Calculated properties

α-In₂Se₃-type monolayer of AlInS₂Se with S-Al-Se-In-S stacking from the bottom, the polar form is the one with its fourfold metal below, uniform polarization reversal at fixed lattice | DFT-LDA (remark: not checked against measurements) | switching barrier from the polar form: 20.99 meV per 5-atom cell | switching barrier back from the reversed form: 46.47 meV per 5-atom cell
single-layer α-In₂Se₃-structured Ga₂S₂Se with atomic planes S/Ga/Se/Ga/S from the bottom up, uniform polarization reversal at fixed lattice | GGA-PBEsol (remark: not checked against measurements) | switching barrier: 67.91 meV per 5-atom cell